Calculations on Sc2ZrPd (space group P4/mmm) with vdW-DF3-opt2 yield a N(E) within ~0.4 eV of EF of 1.107 states/eV per atom.
Calculations on manganese(II) oxide (MnO) (space group P4_2/mmc, #131) with DFT (PBEsol) yield a N(E) within ~0.4 eV of EF of 0.679 states/eV per atom, a spin polarization near the Fermi level of -39.06 % and a maximum local spin moment of 2.843 Bohr magnetons. Experimentally, MnO (phase not stated) has an ordered moment of 4.58 μB (for Mn, type-II antiferromagnetic phase).
Calculations on Ti3NbAl6Pt6 (space group Pmm2) with DFT (PBEsol) yield a N(E) within ~0.4 eV of EF of 0.638 states/eV per atom, a shear modulus (VRH average) of 78.66 GPa, a modulus of elasticity (Hill average) of 204.8 GPa, a maximum phonon frequency at Γ (simulation cell) of 342.1 cm^-1, an alloy formation enthalpy from the Pmmn parent compounds Nb2Al3Pt3 and Ti2Al3Pt3 of -11.99 meV per atom and a ν_VRH of 0.302.
With r2SCAN meta-GGA, we obtain for Sc6Sb3AsSe2 (space group C2/m, #12) a N(E) within ~0.4 eV of EF of 0.377 states/eV per atom.
With DFT-LDA, we obtain for the Tl-Cd-Bi compound Tl3CdBi (space group P2_1/m, #11) a N(E) within ~0.4 eV of EF of 0.443 states/eV per atom.
With rev-vdW-DF2, we obtain for Y on the Nb site in 2H-niobium disulfide (1/8 substitution) (remark: doubtful: the cells may differ in a second way, such as a distortion that only some of them made, so their differences needn't come from the stated change) a N(E) within ~0.4 eV of EF of 0.608 states/eV per atom.
With r²SCAN+SOC, we obtain for a neutral missing La atom in calcium lanthanum copper silicide (CaLa2Cu4Si4) (space group Immm, #71) (supercell of 33 atoms) a N(E) within ~0.4 eV of EF of 0.447 states/eV per atom.
With MVS, we obtain for Pt substituting for Pd (site 1 of 3) in Pd4NiCuSn2 (space group Pmmm) (12.5% Pt) a N(E) within ~0.4 eV of EF of 0.366 states/eV per atom.
With DFT (PBEsol), we obtain for Zn substituting for Mg (site 2 of 3) in Ba2Mg4GaSn3 (space group C222) (1 in 12) a N(E) within ~0.4 eV of EF of 0.348 states/eV per atom.
Calculations on the In-Sn-Bi compound In12SnBi3 (space group P4/mmm, #123) with mBEEF (remark: doubtful) yield a N(E) within ~0.4 eV of EF of 0.449 states/eV per atom.
Calculations on Se on the B site in tungsten iron boride (W2FeB2) (space group P4/mbm, #127) (1/12 substitution) with TM yield a N(E) within ~0.4 eV of EF of 0.512 states/eV per atom, a spin polarization near the Fermi level of -15.90 %, a total magnetization of the cell of 9.837 Bohr magnetons and a maximum local spin moment of 1.716 Bohr magnetons.
Calculations on Heusler-type trimanganese silicide with rev-vdW-DF2 (remark: doubtful) yield a N(E) within ~0.4 eV of EF of 0.984 states/eV per atom, a spin polarization near the Fermi level of 64.15 % and a maximum local spin moment of 2.178 Bohr magnetons. When it is measured, the ordered moment is 2 μB (Heusler type, for Mn, Mn I site, approximate).
With BEEF-vdW, we obtain for a neutral missing Ta atom in Ta-W-Mo compound TaW2Mo (space group Fm-3m, #225) (supercell of 32 atoms) a N(E) within ~0.4 eV of EF of 0.595 states/eV per atom.
Calculations on Zr on the Bi site in nickel platinum bismuth oxide (NiPtBi2O8) (space group P2/m, #10) (1/4 substitution) with TM yield a N(E) within ~0.4 eV of EF of 0.289 states/eV per atom, a spin polarization near the Fermi level of 15.17 %, a total magnetization of the cell of 3.002 Bohr magnetons and a maximum local spin moment of 1.174 Bohr magnetons.
Calculations on La12AlSn3 (space group P4/mmm) with r2SCAN meta-GGA yield a N(E) within ~0.4 eV of EF of 1.156 states/eV per atom.
With r2SCAN meta-GGA, we obtain for a neutral missing Nb atom in Ti-Nb-Sn compound Ti2NbSn (space group P4/mmm, #123) (supercell of 32 atoms) a N(E) within ~0.4 eV of EF of 0.833 states/eV per atom.
Calculations on W on the Pu site in plutonium osmium boride (PuOsB2) (space group Pnma, #62) (1/8 substitution) with r2SCAN meta-GGA yield a N(E) within ~0.4 eV of EF of 0.566 states/eV per atom, a spin polarization near the Fermi level of 48.37 %, a total magnetization of the cell of 29.33 Bohr magnetons and a maximum local spin moment of 4.489 Bohr magnetons.
Calculations on a neutral Ru vacancy in LiSr3Ru2O9 (space group P-3) (45-atom cell) with HSE06 hybrid DFT yield a N(E) within ~0.4 eV of EF of 0.289 states/eV per atom.
Calculations on a neutral Sn self-interstitial in Ti-Ga-Sn compound Ti6GaSn2 (space group P31m, #157) (supercell of 27 atoms) with r2SCAN meta-GGA yield a N(E) within ~0.4 eV of EF of 0.862 states/eV per atom.
Calculations on Ti on the Co site in Mn-Co-Sn compound MnCo2Sn (space group Fm-3m, #225) (1/16 substitution) with DFT (PBEsol) yield a N(E) within ~0.4 eV of EF of 0.517 states/eV per atom, a spin polarization near the Fermi level of 12.45 %, a total magnetization of the cell of 39.46 Bohr magnetons and a maximum local spin moment of 3.228 Bohr magnetons.
With r2SCAN meta-GGA, we obtain for Ni on the Pt site in Pt-Ag compound PtAg3 (space group P-6m2, #187) (1/9 substitution) a N(E) within ~0.4 eV of EF of 0.352 states/eV per atom.
With r2SCAN meta-GGA, we obtain for lanthanum nickel boride (LaNi4B) (space group P6/mmm, #191) a N(E) within ~0.4 eV of EF of 0.548 states/eV per atom.
With r²SCAN+SOC, we obtain for copper molybdenum nitride (CuMo7N8) (space group P3m1, #156) (large pair separation) a N(E) within ~0.4 eV of EF of 0.423 states/eV per atom.
With r²SCAN+SOC, we obtain for Se on the Te site in Sn4Sb3Te (space group Cmmm, #65) (1/4 substitution) a N(E) within ~0.4 eV of EF of 0.453 states/eV per atom.